Calculations on SrBi2HfS4O2 [P1] with PBEsol yield a mh* (harmonic average over directions) of 0.861 m_e.
Calculations on Hf2SnSe5Te [Cm] with rVV10 (remark: without LO-TO splitting) yield a highest phonon wavenumber at q = 0 (without LO–TO splitting) of 204 1/cm.
Calculations on Mn(Ti) in Ge₃Ru₄Ti [I4/mmm, #139] (1/4 substitution) with r2SCAN (remark: doubtful) yield an energy of substitution of 1.58 eV.
With TPSS, we obtain for W(Ge) in cristobalite-type germanium oxide [P4₁2₁2, #92] (1/8 substitution) (remark: doubtful: it includes the strain energy of another functional's geometry) an energy of substitution of 1.71 eV.
With MS1, we obtain for Re(W) in Al₂Ti₃W [P4/mmm, #123] (1/4 substitution) (remark: doubtful: it includes the strain energy of another functional's geometry) an energy of substitution of -0.76 eV.
With r2SCAN+SOC, we obtain for the (001) face of Pd₃Ta [Pmmn, #59] (4.8 Å thick film) a surface energy γ of 1.76 J/m2.
Calculations on Sn(Sb)[0] in Au₂Cu₂SbSn [I4mm, #107] (pure-element reservoirs, 30-atom supercell) with PET-OMAD-S (machine-learned potential) yield a ΔEf of -0.28 eV.
With r2SCAN, we obtain for the (101) face of Ga₃Ir₂Pd [P4/mmm, #123] (5.6 Å thick film) a mean nearest-neighbour distance of 2.462 Å, a film thickness measured between the outermost atomic centers of 4.398 Å and a shortest nearest-neighbor distance of 2.446 Å.
Calculations on Mn₅Ti₃ [Im3̄m, #229] with PBEsol yield a density of states N(E) averaged over approximately EF ± 0.4 eV of 0.993 states/eV per atom.
Calculations on Ge(Si)[0] (site 7 of 7) in GeSi₇Ti₃W [P2, #3] (pure-element reservoirs, 36-atom supercell) with r2SCAN yield a ΔEf of 0.52 eV.
With PBEsol, we obtain for the (100) face of CoPt₈ [I4/mmm, #139] (4.1 Å thick film) a surface energy γ of 2.47 J/m2.
With v2-sregTM, we obtain for V₅W₁₁ [P4/mmm, #123] a density of states N(E) averaged over approximately EF ± 0.4 eV of 0.516 states/eV per atom.
Calculations on the (112̄0) face of BeNaP [P6̄m2, #187] (20.1 Å thick film) with SCAN (remark: doubtful: it includes the strain energy of another functional's geometry) yield a surface energy γ of 1.00 J/m2.
Calculations on the (010) face of Nb₂O₈TaV [Imm2, #44] (3.4 Å thick film) with HSE06 (remark: not the ground state) yield a theoretical band-gap energy of 1.43 eV.
Calculations on Te(At)[0] (5-fold site) in At₆Rb₂Te [I4/m, #87] (36-atom supercell) with r2SCAN yield a mean radial displacement of the defect's first coordination shell (positive outward) of -0.218 Å and a largest displacement of a host atom of 0.218 Å.
Calculations on the (001) face of SiTaV [Pnma, #62] (7.8 Å thick film) with r2SCAN yield a mean nearest-neighbour distance of 2.489 Å, a film thickness measured between the outermost atomic centers of 6.280 Å and a shortest nearest-neighbor distance of 2.432 Å.
Calculations on GeNTi₂ [R3̄m, #166] with LDA yield a density of states N(E) averaged over approximately EF ± 0.4 eV of 0.682 states/eV per atom.
With HSE06, we obtain for As₃Sb₅Sc₁₀Se₂ [Pm, #6] an atomic volume of 22.8 A^3/atom.
Calculations on the (100) surface of SrRuSn3 [I4mm] (7.2 Å film) with r2SCAN+SOC yield a surface energy γ of 0.80 J/m2.
With MACE-MPA-0 (machine-learned potential), we obtain for Ba₃OSc [Pm3̄m, #221] a modulus of rigidity (Hill average) of 13.05 GPa, an E_VRH of 33.00 GPa, an elastic stiffness constant C11 of 35.68 GPa, an elastic stiffness constant C12 of 17.22 GPa, an elastic stiffness constant C44 of 16.45 GPa and a Poisson's ratio (Voigt–Reuss–Hill average) of 0.265.
Calculations on a neutral H interstitial in RbCdInCl6 [P312] (27-atom cell, from the pure elements) with AM05 (remark: doubtful: it includes the strain energy of another functional's geometry) yield a ΔEf of 1.52 eV.
With r2SCAN, we obtain for Nb substituting for W in hexagonal WC [P-6m2] (1 in 18) a lattice parameter a of 2.919 Å, a cell length c of 2.840 Å, a mean distance between the dopant and its 6 nearest neighbours of 2.237 Å and a relative change in mean atomic volume of 0.564 %.
Calculations on C substituting for B in MnB [Cmcm] (8.33% C) with PBEsol+DMFT yield a highest long-lived on-site d-electron moment in the paramagnetic (PM) phase of 1.174 μ_B and a max. instantaneous d moment of 2.187 μ_B.
With r2SCAN, we obtain for the (100) face of CoPt₂Zr [I4/mmm, #139] (3.9 Å thick film) a work function of 4.49 eV.
Calculations on the (100) face of Pb₃S₂Se [Immm, #71] (8.4 Å thick film) with PBEsol yield a CBM depth below vacuum of 3.46 eV.
With SevenNet-l3i5 (machine-learned potential), we obtain for BC₃Cr₈ [P422, #89] an enthalpy of formation of -0.20 eV atom⁻¹.
Calculations on the (010) face of eta-AuSn₄ [Ccce, #68] (5.9 Å thick film) with r2SCAN+D3(BJ)+SOC (remark: doubtful) yield a density of states N(E) averaged over approximately EF ± 0.2 eV of 0.452 states/eV per atom.
With r2SCAN, we obtain for triiron silicide [Fm3̄m, #225] a lattice parameter a of 5.621 Å. Experimentally, it has a = 5.64 Å.
With r2SCAN+rVV10, we obtain for a nanosheet of ordered GaSe₀.₅S₀.₅ [Pm, #6] (1 layer thick) a mh* (harmonic average over directions) of 3.044 m_e.
Calculations on NO₃Sr₂Ta [Cmcm, #63] with WC (remark: doubtful: it includes the strain energy of another functional's geometry) yield an enthalpy of formation of -2.89 eV atom⁻¹.
With r2SCAN+D3(BJ)-ATM, we obtain for V(Sc)[0] (site 2 of 3) in ordered YSc₁.₅In₀.₅N₃ [C2, #5] (36-atom supercell) (remark: doubtful: the moment doesn't fit the electron count, so bands are partly filled on this k-mesh) a theoretical largest Eg near the Fermi energy of 1.176 eV and a theoretical energy gap between occupied and unoccupied states of 0.000 eV.
Calculations on Mg2RuH4 [Cmcm] with HSE06 yield a theoretical largest Eg near the Fermi energy of 1.637 eV and a theoretical energy gap between occupied and unoccupied states of 1.637 eV.